Computed values

Crystal & Space group & Case & Theory & Remark & Result \\
\hline
Ba$_4$BiPO & I4mm & conduction-band electrons & HSE06 + spin-orbit coupling & - & thermopower at 300 K for a doping level of 1e+18 cm⁻³ -343 μV K⁻¹; thermopower at 300 K for a doping level of 1e+19 cm⁻³ -161 μV K⁻¹; thermopower at 300 K for a doping level of 1e+20 cm⁻³ -52 μV K⁻¹ \\
Y$_2$Te$_3$ & Fddd & - & r2SCAN+rVV10 & - & vibrational contribution to the free energy at 50 K 20 meV atom⁻¹; vibrational contribution to the free energy at 100 K 13 meV atom⁻¹; vibrational contribution to the free energy at 200 K -14 meV atom⁻¹; vibrational contribution to the free energy at 298 K -53 meV atom⁻¹; vibrational contribution to the free energy at 600 K -217 meV atom⁻¹; vibrational contribution to the free energy at 1000 K -495 meV atom⁻¹ \\
CaIn$_2$P$_2$ & P6$_3$/mmc & holes & HSE06 + spin-orbit coupling & - & thermopower at 300 K for a doping level of 1e+18 cm⁻³ 359 μV K⁻¹; thermopower at 300 K for a doping level of 1e+19 cm⁻³ 173 μV K⁻¹; thermopower at 300 K for a doping level of 1e+20 cm⁻³ 48 μV K⁻¹ \\
Zn$_3$ScGaO$_6$ & R3m & - & r2SCAN meta-GGA & - & frequency of the most intense IR-active phonon 300 cm⁻¹; infrared intensity I$_{IR}$ of the strongest IR-active phonon 2496 km/mol; sum of infrared (IR) band intensities 7234 km/mol; highest infrared-active longitudinal optical mode frequency 676 cm⁻¹ \\
Ca$_2$MnWN$_4$ & Pmn2$_1$ & T/K = 300 & r2SCAN meta-GGA & - & 100 × F$_{cubic}$/F$_{harmonic}$ at classical thermal displacements 15; 4ph percentage of the scattering rate of heat-carrying modes 4; coherence contribution to lattice thermal conductivity in percent 3 \\
SrPdAsO$_6$ & P312 & - & r2SCAN meta-GGA & - & average self-force constant of Sr 87 N/m; average self-force constant of Pd 603 N/m; average self-force constant of As 386 N/m; average self-force constant of O 222 N/m \\
rock-salt PbPo & - & - & r2SCAN + spin-orbit coupling & The undoped crystal's own electrons and holes change the coefficient by 10 μV/K or more up to 10¹⁹ per cm³ at 300 K, up to 10²⁰ at 600 K and up to 10²⁰ at 900 K, and the second set's often at heavier doping and lower temperature too. Those values hang on the overlap, and on giving electrons and holes the same relaxation time. r2SCAN can close a real gap. HSE06 gives these bands no gap & intrinsic electron or hole concentration at 300 K 2e+19 cm^-3; intrinsic electron or hole concentration at 600 K 5.5e+19 cm^-3; intrinsic electron or hole concentration at 900 K 1.1e+20 cm^-3 \\
Na$_2$ZnP$_2$O$_7$ & P4$_2$/mnm & - & r2SCAN meta-GGA & has imaginary modes & wavenumber of the most imaginary phonon mode -97 cm⁻¹; max. phonon frequency 1241 cm⁻¹ \\
C$_{10}$H$_8$AgClN$_2$ & C2/c & holes & r2SCAN + spin-orbit coupling & - & maximum PF/τ at 300 K 18 ×10¹⁰ W/(m K² s); maximum PF/τ at 600 K 26 ×10¹⁰ W/(m K² s); maximum PF/τ at 900 K 29 ×10¹⁰ W/(m K² s) \\
Mn$_3$Ni$_{20}$P$_6$ & Fm$\bar{3}$m & - & r2SCAN meta-GGA & - & one-dimensional r.m.s. amplitude of vibration of manganese atoms at 298 K 0.086 angstrom; one-dimensional r.m.s. amplitude of vibration of nickel atoms at 298 K 0.083 angstrom; one-dimensional r.m.s. amplitude of vibration of phosphorus atoms at 298 K 0.066 angstrom \\
Hf$_2$TiS$_6$ & C2/m & conduction-band electrons & r2SCAN + spin-orbit coupling & The undoped crystal's own electrons and holes change the coefficient by 10 μV/K or more up to 10¹⁸ per cm³ at 600 K and up to 10¹⁹ at 900 K, and the second set's often at heavier doping and lower temperature too. Those values, of which some even have their sign reversed, hang on the gap, and on giving electrons and holes the same relaxation time. r2SCAN usually makes a gap too narrow. HSE06 gives these bands a gap of 1.28 eV & thermopower at 900 K for a doping level of 1e+18 cm⁻³ 64 μV K⁻¹; thermopower at 900 K for a doping level of 1e+19 cm⁻³ -274 μV K⁻¹; thermopower at 900 K for a doping level of 1e+20 cm⁻³ -344 μV K⁻¹; thermopower at 900 K for a doping level of 1e+21 cm⁻³ -160 μV K⁻¹ \\
Sr2CdWO6 & P21/c & electrons & HSE06 + spin-orbit coupling & - & thermopower at 300 K for a doping level of 1e+18 cm⁻³ -620 μV K⁻¹; thermopower at 300 K for a doping level of 1e+19 cm⁻³ -424 μV K⁻¹; thermopower at 300 K for a doping level of 1e+20 cm⁻³ -245 μV K⁻¹; thermopower at 300 K for a doping level of 1e+21 cm⁻³ -118 μV K⁻¹ \\